PET-MAD-S 1.6 (machine-learned potential) run on tetragonal Cd₂SPo [I4̄2d, No. 122] finished: bulk elastic modulus = 46 GPa